We ran r2SCAN on a Si vacancy (VSi) in dizirconium silicide in I4/mcm and found that its relaxation volume in a 192-site supercell is -3.9 Å^3 and its shortest vacancy–Si distance is 2.71 Å.
When the band of the bend of OH bonded to two Hf (the 3rd highest in wavenumber of 3 such; 2 modes per cell) at the reacting site before the step O-H* + SiMe3(NMe2) → O-SiMe3* + HNMe2 on (001) facet of monoclinic HfO2 hydroxylated to 7.6 bridging OH sites per nm² (1.1 nm² per periodic cell) is calculated with PBEsol (remark: not checked against measurements; less sure, as it couples to atoms that were held), the absolute IR intensity A per cell (E-field perpendicular to the surface) is 46 km/mol.
When MeCHO adsorbed on β-Si3N4(0001) with 6.0 F and 6.0 NH per nm² (coverage 0.67 per nm², intact) is calculated with rev-vdW-DF2//r2SCAN+rVV10 (remark: not checked against measurements), the E_slab+ads − E_slab − E_ads,free is -0.45 eV.
When CH2NH on the mixed aluminum/iridium-terminated IrAl (110) surface is calculated with detailed balance with unit sticking on RPBE//rev-vdW-DF2 (remark: the same calculation in rev-vdW-DF2 missed its lab check on binding energies), the log10 of the desorption rate constant in s⁻¹ at 200 °C is 10.1, the log10 of the desorption rate constant in s⁻¹ at 300 °C is 11.5 and the log10 of the desorption rate constant in s⁻¹ at 400 °C is 12.4.
When SiH3 adsorbed on a bare CoSi2(111) slab with a Si-Co-Si surface trilayer (intact molecule, surface coverage 0.91 nm^-2) is calculated with rev-vdW-DF2, the shortest bond from adsorbate Si to surface Co is 2.24 Å.
When hydrogen transfer from adsorbed SiH3OCH(CH2N(CH3)2)(CH3) to the Si-terminated (111) face of NiSi2 (forming SiH2OCH(CH2N(CH3)2)(CH3)* + H*) is calculated with harmonic transition-state theory on rev-vdW-DF2 (remark: this method missed its lab check on barriers; it probably has a faster way to split), the log10 of the forward rate constant in s⁻¹ at 200 °C is 4.5, the log10 of the forward rate constant in s⁻¹ at 300 °C is 5.8, the log10 of the forward rate constant in s⁻¹ at 400 °C is 6.8, the log10 of the reverse rate constant in s⁻¹ at 300 °C, per site at unit coverages is -1.1 and the log10 of the reactive sticking coefficient at 300 °C is -5.1.
When Al0.75Sc0.25N, layered hexagonal, buckling suppressed by constraint, Lu dopant on 4.17% of cation sites (fully relaxed Al34Sc12Lu2N48 supercell, one special quasi-random structure) is calculated with HSE06 on r2SCAN+rVV10 geometries (remark: not checked against measurements), the E − Ewz is 117.5 meV per formula unit.
When the transition state of the gas-phase reaction RuCp2 + Si(OH)3(Si(OH)3) → Ru(Si(OH)3)Cp + Si(OH)3(cyclo[CHCHCHCHCH]) (singlet path, step 1 of 2; second reactant: a molecular model of an oxygen vacancy, which is an Si-Si bond; surface modeled: silica) is calculated with ωB97X-D3(BJ), the unsigned imaginary frequency νi is 208 1/cm, the Ru···Si separation in the additional bonding contact between the reactants is 2.84 Å, the bond order (Mayer) of the additional Ru···Si bonding interaction between the reactants is 0.34 and the Hirshfeld group charge Q of the atoms originating from the first reactant is 0.24 e.
When the etch step *AuF2 + *F → AuF3(g) (the Au is an adatom, and takes F from the terrace) on Au(111) with 0.9 F per nm² on its terrace (1.16 nm² cell) is calculated with transition-state theory on RPBE//r2SCAN+rVV10 (remark: not checked against measurements; the products lie above the transition state), the log10 of the first-order rate constant k (s⁻¹) for crossing the barrier at 25 °C is 1.4, the log10 of the first-order rate constant k (s⁻¹) for crossing the barrier at 250 °C is 6.1 and the log10 of the first-order rate constant k (s⁻¹) for crossing the barrier at 600 °C is 8.6.
When P on the Ni site at the (110) twin boundary in MnP-type NiSi (solute replacing Ni at 2.9 Å from the GB plane, coverage of 1 atom per 0.68 nm²) is calculated with r2SCAN (remark: not checked against measurements), the segregation energy from substitutional solution in the NiSi bulk (negative when the solute is bound) is -0.61 eV.
We ran transition-state theory on rev-vdW-DF2//r2SCAN+rVV10 (no better than guessing on published processes) on the initial uptake of bis(ethylcyclopentadienyl)ruthenium after the inhibitor CF3COOH (100 Pa; a layer with a one-molecule gap in each cell wherever it stays) on bare Ru(0001) versus methylated amorphous SiO2 (a model of SiOCH), with 2.8 Si-CH3 and 1.4 OH per nm² (precursor at 10 Pa) (remark: this method missed its lab check on sticking probabilities; first steps on ideal surfaces, not a film's selectivity; one patch of a glass that a learned potential made; the limits are for a further step that takes 1 s or no time; the slab may have a lower form; this approach missed its lab check on selectivity) and found that its lower bound on log10 of the ratio of uptake rates, Ru(0001) to SiOCH, at 150 °C is -0.7 and its upper limit of the common logarithm of the uptake rate on Ru(0001) divided by that on SiOCH, 150 °C is 2.2.
When a Zn atom (bonded to 4 O; 3.89 Å from the defect) at an O vacancy holding one H (charge +1; as H on metal; the missing O was bonded to 2 In, 1 Ga and 1 Zn; nearest metals Ga at 1.8 Å, In at 2.2 Å, In at 2.3 Å, Zn at 2.4 Å and In at 3.6 Å) in amorphous InGaZnO4 generated with a cooling rate of 270 K/ps is calculated with r2SCAN (remark: such values missed their lab check; a learned potential made the glass), the C_Q(⁶⁷Zn) is 27.1 MHz and the η (EFG) is 0.29.
We ran HSE06 on a normal near-interfacial Si-Si bond in a nitrided-SiO2-on-Si structure ((001) orientation) (1.2 Å into the Si from interface 1, total charge 0, reaction: Si-Si + H2S → Si-SH + H-Si) (remark: one path at one site in one model; not checked against measurements) and found that its Ea (forward) is 2.09 eV, its reverse barrier is 1.07 eV and its total-energy change from initial to final state is 1.02 eV.
We ran r2SCAN on interstitial H (H_{i}) in cubic indium monophosphide in F-43m (in the q = -1 charge state) (remark: such values missed their lab check, which had only other elements; one k-point can split like atoms by about 0.3 eV) and found that its In 3d binding energy shift relative to defect-free bulk in the initial-state approximation (single atom 2.1 Å from the defect centre) is -0.54 eV, its In 3d binding energy shift relative to defect-free bulk in the initial-state approximation (single atom 2.4 Å from the defect centre) is -0.34 eV, its ΔEB(In 3d) relative to the perfect crystal (initial state, mean of 2 atoms 2.5 Å from the defect centre) is -0.34 eV, its ΔEB(P 2p) relative to the perfect crystal (initial state, mean of 3 atoms 3.0 Å from the defect centre) is -0.42 eV, its ΔEB(P 2p) relative to the perfect crystal (initial state, mean of 3 atoms 3.1 Å from the defect centre) is -0.31 eV and its P 2p binding energy shift relative to defect-free bulk in the initial-state approximation (single atom 4.8 Å from the defect centre) is -0.36 eV.
We ran r2SCAN+rVV10 on free-standing defect-free H-phase WSe2 monolayer with one Ru adatom, at 6% biaxial tensile strain (remark: not checked against measurements; a trap on the path costs more to leave) and found that its ΔE‡ for passage through the sheet, relative to the landing site is 0.08 eV.
When w-AlN:Gd with Gd at 16.7% of cation sites ((0001) layer biaxially strained by +2%, one Al40Gd8N48 quasirandom cell, no configurational averaging) is calculated with r2SCAN+rVV10 (remark: this method missed its lab check), the high-frequency dielectric constant perpendicular to the c axis is 4.88 and the optical dielectric constant along the c-axis is 4.98.
We ran r2SCAN on Ru migration by the vacancy mechanism in Al in Fm-3m (path: the lowest for long-range travel, on Al's site, paired with a vacancy of Al) (remark: a rival form or path lies close; the same calculation in PBEsol missed its lab check) and found that its ΔVm (> 0 if the migration barrier rises under compression) is 7.8 Å^3, its biaxial strain sensitivity of the activation energy for migration, (111) plane, tension positive, signed minimum over orientations is -70 meV/%, its maximum ∂Em/∂ε_biax over orientations, (111) plane, tensile strain positive is -37 meV/%, its lower limit over orientations of the slope of hopping barrier versus tensile strain, uniaxial loading along [100] is -53 meV/% and its (∂Em/∂ε)_max over orientations, uniaxial stress along [100], tension positive is 3 meV/%.
We ran LDA on Pca2₁ HfO2 with 3.12% Ca on cation sites, compensated by vacancies on 1.56% of O sites ((111) layer under equibiaxial strain of +2%, one Hf31CaO63 special quasi-random cell, domain-wall-free switching with interchange of spacer and polar sublayers) (remark: the same calculation in r2SCAN+rVV10 missed its lab check; another path to the same state is lower; real films switch at far lower fields) and found that its intrinsic coercive field from the maximum slope of the switching path, forward is 17.3 MV/cm and its theoretical intrinsic coercivity from the steepest slope of the polarization-reversal path, backward is 13.7 MV/cm.
When a C atom (bonded to H, O and 2 C) of intact adsorbed AlMe2(OiPr) on dehydrated amorphous SiO2 with strained, exposed Si sites and 1.4 free OH/nm² (adsorbate coverage of 0.69 per nm²) is calculated with r2SCAN ΔSCF on r2SCAN+rVV10 geometries (remark: its lab check passed, but had no case like this; one small patch, and a learned potential made the glass; the surface is metastable, as it has a lower form; at best metastable, as a reacted form is lower), the C 1s XPS binding energy referred to the vacuum level of the surface before adsorption and calibrated to a single measured peak is 292.77 eV.
When a surface Ru atom (bonded to 6 Al and 4 Ru, and to N of the adsorbate; 0.2 Å above the adsorbate-free surface's top heavy atom; one of 2 alike) beside intact adsorbed SiMe2(NMe2)2 on bare, unpassivated (110) RuAl (adsorbate coverage of 1.00 per nm²) is calculated with RPBE ΔSCF on r2SCAN+rVV10 geometries (remark: its lab check passed, but had no case like this; its calibration, in a metal, may not carry over), the binding energy of the Ru 3d5/2 photoemission line (zero at the Fermi level, calibrated using one measured line) is 278.84 eV.
We ran r2SCAN with semicore states on an O atom (bonded to 1 In, 1 Ga and 1 Zn at 1.83 to 2.11 Å) in amorphous In-Ga-Zn oxide (In:Ga:Zn = 2:1:1) (defect-free, quenched sample 7) (remark: such values missed their lab check; a learned potential made the glass) and found that its C_Q(¹⁷O) is 2.92 MHz.
We ran HSE06 on B on Mg's site next to F on O's site in MgO in Fm-3m (in its lowest form at each charge) (remark: not checked against measurements) and found that its minimum principal component of the elastic dipole tensor, charge state +2, Fermi level at the valence band maximum (positive for expansion) is 2.6 eV, its second-largest principal value of the elastic dipole tensor Pij at q = +2 with the Fermi level at the valence band edge (positive sign for expansion) is 4.5 eV and its highest elastic dipole principal value for the defect with charge +2, Fermi level at the top of the valence band (expansion positive) is 10.0 eV.
We ran optB88-vdW//r2SCAN+rVV10 on the reaction O-H* + Hf(NMe2)4 → O-Hf(NMe2)3* + HNMe2 (Hf(NMe2)4 = tetrakis(dimethylamido)hafnium) at a full inhibitor layer of aniline (bound by aniline + OH* → C6H6N* + H2O; 3.8 per nm²), less one molecule per cell, on amorphous RuO2 film on Ru(0001) bearing 3.8 OH/nm² (model of the native oxide on Ru) (in-plane cell area 1.57 nm²) (remark: not checked against measurements; its electronic state is in doubt; one patch of a glass that a learned potential made) and found that its ΔEr for forming the adsorbed products from the non-interacting reactants is -1.62 eV and its net reaction energy with reactants and products at infinite separation is -1.24 eV.
We ran r2SCAN on Cu at the (11-23)[1-100] symmetric tilt grain boundary in hcp Ru (substituting for Ru 3.1 Å from the boundary plane, one solute atom per 0.83 nm²) (remark: this method missed its lab check) and found that its energy of the segregated solute minus that of the solute on a substitutional site in bulk Ru is -0.29 eV.
We ran rev-vdW-DF2 on an ordered monolayer of the alkene C10H20 (Si-H* + R-CH=CH2 → Si-CH2CH2R*, R = octyl) on Si(111) with a full monolayer of atomic H in atop positions (remark: this kind of calculation missed its lab check) and found that its optimal packing density among 3.13, 3.91 and 5.21 (lowest energy per molecule) is 3.91 molecules/nm².
We ran r2SCAN on the H-F pair (H_{i}–F_{O}) in zircon (ZrSiO4) (q = -1, point group C1) and found that its H–Si bond length at the defect is 1.464 Å, its F–Si bond length at the defect is 1.979 Å and its net μ_spin is 1 μ_B.
When a substitutional Ge impurity at the Zr site (GeZr) in hafnium zirconate in P21 (ordered phase of the alloy) is calculated with DD-RSH-CAM, the lowest thermodynamically stable charge state is -2 e.
When one N atom replacing one O atom in amorphous In-Zn oxide (In:Zn atomic ratio 5:1) (site: O, original coordination: 2 Zn (1.86, 1.98 Å) + 1 In (2.04 Å), Fermi level: CBM, reference states: ½N2 and ½O2) is calculated with r2SCAN (remark: a learned potential made the glass; not checked against measurements, and a related check on crystals missed; one site in one model; in a larger cell the conduction band may take its electrons), the energy of formation for charge state -1 is 4.89 eV.
We ran ωB97X-D3(BJ) on gaseous SeCl4⁻ (doublet, anion of: selenium tetrachloride) and found that its zero-point vibrational energy is 0.111 eV, its lowest vibrational frequency in the harmonic approximation is 37 1/cm and its maximum harmonic wavenumber ν̃_max is 321 1/cm.
We ran optB88-vdW//r2SCAN+rVV10 on (cyclopentadienyl)tris(dimethylamido)hafnium adsorbed on a full inhibitor layer of CF3COOH (bound by CF3COOH → C2OF3* + O* + ½ H2; 3.4 per nm²) on clean tungsten (110) surface (in-plane cell area 1.48 nm²) (remark: not checked against measurements; the adsorbed precursor is ionized, so this holds only at about one per cell) and found that its E_ads of the molecule (negative = bound) is -1.53 eV.
When the gas-phase dissociative ionization e⁻ + AlH(NHMe) → Al(NHMe) + H⁺ + 2 e⁻ is calculated with r2SCAN-D4//ωB97X-D3(BJ) (remark: not checked against measurements), the 0 K thermochemical threshold energy is 15.63 eV.
We ran CCSD(T)//PBE0-D3(BJ) on the gas-phase reaction TaF(OH)4 → TaF(OH)3 + OH (remark: not checked against measurements) and found that its BDE_298 is 489.5 kJ/mol.